compound & symmetry & system & functional & remark & highest phonon wavenumber at q = 0 (without LO–TO splitting) [1/cm] \\
\hline
CF$_{4}$ & C2/c & at 2 GPa & HSE06+D3 & without LO-TO splitting & 1347 \\
ordered In$_{0.5}$Ga$_{0.5}$Se & P4/mmm & - & optPBE-vdW & without LO-TO splitting & 145 \\
AgAl$_{4}$Ni & P3m1 & - & PET-OMat-S (machine-learned potential) & without LO-TO splitting & 340 \\
CdMn$_{2}$Ti & P4/mmm & - & DFT (PBEsol) & doubtful; without LO-TO splitting & 262 \\
C$_{5}$H$_{10}$CdN$_{4}$O$_{4}$S$_{2}$ & P2$_{1}$2$_{1}$2$_{1}$ & at 2 GPa & rVV10 & without LO-TO splitting & 3444 \\
SrTiH4 & R-3m & at 4 GPa & DFT (PBEsol) & without LO-TO splitting & 1607 \\
P$_{2}$Sn & Pa$\bar{3}$ & - & SevenNet-0 (machine-learned potential) & without LO-TO splitting & 407 \\
CoCrO$_{6}$Tl & P312 & - & SevenNet-0 (machine-learned potential) & without LO-TO splitting & 583 \\
CsHBr2 & I4/mcm & - & MACE-MPA-0 (machine-learned potential) & without LO-TO splitting & 770 \\
InLa$_{6}$Se$_{8}$ & Fm$\bar{3}$m & - & hybrid DFT (HSE06) & without LO-TO splitting & 181 \\
C$_{16}$H$_{6}$Cl$_{2}$N$_{4}$ & P2$_{1}$/c & - & r2SCAN+D3(BJ) & without LO-TO splitting & 3200 \\
CoNi$_{5}$Si$_{3}$ & I$\bar{4}$m2 & - & PET-OMat-S (machine-learned potential) & without LO-TO splitting & 406 \\
C4H2N2O4 & P21/c & at 3 GPa & SevenNet-0+D3(BJ) (machine-learned potential) & without LO-TO splitting & 3012 \\
La$_{2}$MgO$_{6}$Zr & R$\bar{3}$ & - & GAM & without LO-TO splitting & 657 \\
IrS$_{4}$Tl$_{4}$ & C2/m & - & DFT (r2SCAN) & without LO-TO splitting & 335 \\
CsCuF$_{6}$Ge & P312 & - & PET-MAD-S 1.6 (machine-learned potential) & without LO-TO splitting & 585 \\
CoMgPb & P4/nmm & - & PET-OMat-S (machine-learned potential) & without LO-TO splitting & 253 \\
AlMn$_{5}$Ti$_{6}$ & Immm & - & SevenNet-0 (machine-learned potential) & without LO-TO splitting & 339 \\
C$_{2}$Cl$_{16}$Si$_{6}$ & P$\bar{1}$ & at 4.5 GPa & rVV10 & without LO-TO splitting & 871 \\
Br$_{6}$RhSr & R$\bar{3}$m & - & SevenNet-0 (machine-learned potential) & without LO-TO splitting & 204 \\
Cr$_{4}$Mo$_{3}$Nb$_{2}$ & P$\bar{3}$m1 & - & SevenNet-0 (machine-learned potential) & without LO-TO splitting & 229 \\
GaAl7Sb2As6 & Pm & - & PET-OMAD-S (machine-learned potential) & without LO-TO splitting & 367 \\
Cu$_{3}$V & P6$_{3}$/mmc & - & PET-OMat-S (machine-learned potential) & not the ground state; without LO-TO splitting & 252 \\
C$_{2}$H$_{8}$Cl$_{2}$N$_{4}$S$_{2}$Zn & P$\bar{1}$ & - & MACE-MPA-0+D3(BJ) (machine-learned potential) & without LO-TO splitting & 3539 \\